{"compound": "rhombohedral MnHfO3", "space_group": "R3c, No. 161", "method": "harmonic phonons (r2SCAN+U, with PBEsol+U's Born charges)", "lowest ω_opt(Γ) (r2SCAN+U, < 0 if imaginary) [cm-1]": 125, "highest Γ-point phonon frequency without LO-TO splitting (r2SCAN+U) [cm-1]": 759, "min ω_ph(q) over cell-doubling q (r2SCAN+U, < 0 if imaginary) [cm-1]": 79, "imaginary soft-mode frequency from r2SCAN with a Hubbard U correction (most negative value, 0 if none) [cm-1]": 0, "maximum phonon frequency (r2SCAN+U) [cm-1]": 759, "⟨ω_ph⟩ (r2SCAN+U) [cm-1]": 322}
{"compound": "CaBi2O4", "space_group": "C2/c", "method": "the study of doping limits (r2SCAN, against HSE06's band edges)", "n-type doping limit (E_CBM − E_F) [eV]": 0.77, "Fermi-level limit for hole doping, measured upward from the top of the valence band [eV]": 1.42}
{"compound": "cubic TlPb7Te8", "space_group": "Fm-3m, No. 225", "method": "r2SCAN+rVV10", "elastic shear modulus [GPa]": 20, "tensile modulus [GPa]": 52}
{"compound": "hexagonal InGa3O3N2", "space_group": "P63/mmc, No. 194", "method": "HSE06", "magnetic moment [μ_B/atom]": 0.00}
{"compound": "BaCu2Te2", "space_group": "Pnma", "method": "r2SCAN", "crystallographic density D_x [g/cc]": 6.66, "energy relative to competing phases [meV/atom]": 27, "E_coh [eV per atom]": 3.74}
{"compound": "tetragonal Ti2Ru4AlSi (113) surface", "space_group": "P4/mmm, No. 123", "method": "r2SCAN", "surface energy γ [J/m²]": 2.79}
{"compound": "monoclinic Li2Mg2Hg3Al2S9", "space_group": "Cm, No. 8", "method": "HSE06", "calculated direct band gap [eV]": 2.89}
{"compound": "rhombohedral MnFeMoSb2(PO4)6", "space_group": "R3, No. 146", "method": "r2SCAN+U", "compression modulus [GPa]": 69}
{"compound": "orthorhombic CdCl2", "space_group": "Pnnm, No. 58", "method": "r2SCAN+rVV10", "crystallographic density D_x [g/cc]": 4.17, "E_coh [eV per atom]": 2.73, "measured": "CdCl2 (R-3m): cohesive energy 2.57 eV per atom (heats of formation); CdCl2 (hexagonal, R-3m): density 4.047 g/cm³ (298 K)"}
{"compound": "orthorhombic WO3", "space_group": "Pnma, No. 62", "method": "DD-RSH-CAM with spin-orbit coupling", "calculated DD-RSH-CAM E_g(min. direct) − E_g(fundamental) [eV]": 0.84}
{"compound": "cubic KSr7Al4Nb4O24", "space_group": "P-43m, No. 215", "method": "r2SCAN", "energy relative to competing phases [meV/atom]": 21, "DOS(E_F) [per eV per atom]": 0.31}
{"compound": "SnSb2Te4", "space_group": "R-3m", "method": "optB86b-vdW", "vacuum level difference across the freestanding monolayer [eV]": 0.00}
{"compound": "orthorhombic AgAu2", "space_group": "Immm, No. 71", "system": "dilute solid solution of yttrium", "method": "r2SCAN", "enthalpy of solution of Y substituting for Ag [eV]": -2.24, "ΔH_sol(Y on Ag site) at saturation [eV]": 0.69, "Y_Ag defect relaxation volume ΔV_rel [Å³]": 9.1, "Y_Ag–vacancy binding energy [eV]": 0.28}
{"compound": "tetragonal Tl2InAlP4", "space_group": "I-4, No. 82", "method": "r2SCAN", "V/N [Å³ per atom]": 25.1}
{"compound": "tetragonal Hf5Os6Ga2", "space_group": "I4/mmm, No. 139", "method": "r2SCAN", "magnetic moment [μ_B/atom]": 0.00}
{"compound": "rhombohedral LiTi2Ta2N5", "space_group": "R-3m, No. 166", "method": "r2SCAN", "enthalpy of formation [eV per atom]": -1.48}
{"compound": "rhombohedral Rb3AuSe2", "space_group": "R-3c, No. 167", "method": "HSE06", "calculated direct band gap [eV]": 2.98, "calculated band-gap energy (incl. SOC) [eV]": 2.84}
{"compound": "monoclinic CaMgAl2Si2N6", "space_group": "P21, No. 4", "method": "r2SCAN", "crystallographic density D_x [g/cc]": 3.21, "energy relative to competing phases [meV/atom]": 25, "E_coh [eV per atom]": 5.55}
{"compound": "orthorhombic BaPtO3", "space_group": "Pbca, No. 61", "method": "r2SCAN", "crystallographic density D_x [g/cc]": 8.16, "energy relative to competing phases [meV/atom]": -74, "E_coh [eV per atom]": 4.99}
{"compound": "tetragonal CuInTiS4 (110) surface", "space_group": "P4122, No. 91", "system": "slab: large", "method": "the study of adsorption in HSE06 (starting from r2SCAN+rVV10's structures)", "HSE06 adsorption energy of CO [eV]": -0.45}
{"compound": "orthorhombic La3GaC (100) surface", "space_group": "Pnma, No. 62", "method": "PBEsol", "E_vac − E_F [eV]": 2.19}
{"compound": "cubic Fe22GaB6 (110) surface", "space_group": "F-43m, No. 216", "method": "r2SCAN", "surface energy γ [J/m²]": 2.50}
{"compound": "cubic TaNbRu6", "space_group": "Fm-3m, No. 225", "method": "r2SCAN", "elastic shear modulus [GPa]": 138, "tensile modulus [GPa]": 359}
{"compound": "CuTaO3", "space_group": "R-3", "method": "r2SCAN", "enthalpy of formation [eV per atom]": -2.17}